Calculated properties

When a C atom (in C10H24N3W; bonded to 3 H and N; one of 2 alike) of the adsorbed product of the step N-H* + W(NtBu)2(NMe2)2 → N-W(NtBu)2(NMe2)* + HNMe2 on (0001) surface of β-Si3N4 with NH2 and NH coverages of 6.0 and 6.0 nm⁻² (coverage 0.67 per nm²) is calculated with r2SCAN ΔSCF on r2SCAN+rVV10 geometries (remark: not checked against measurements; the product may have lower forms), the core-level C 1s binding-energy shift (relative to C bonded to 3 H and N in gaseous W(NtBu)2(NMe2)2) is -0.99 eV, the initial-state part of the C 1s shift (relative to C bonded to 3 H and N in gaseous W(NtBu)2(NMe2)2) is -0.18 eV and the final-state (screening) part of the C 1s shift (relative to C bonded to 3 H and N in gaseous W(NtBu)2(NMe2)2) is -0.81 eV.
We ran PBEsol ΔSCF on r2SCAN+rVV10 geometries on a C atom (in C2H5; bonded to 3 H and C) of reacted ZnEt2 (split into C2H5Zn (on Ge) and C2H5 (on Si)) on H-terminated Si0.5Ge0.5(100)-(2×1) (one H per dimer atom) (coverage 0.82 per nm²) (remark: not checked against measurements; one random arrangement of the alloy; other products may be lower) and found that its core-level C 1s binding-energy shift (relative to C bonded to 3 H and C in gaseous ZnEt2) is -0.72 eV.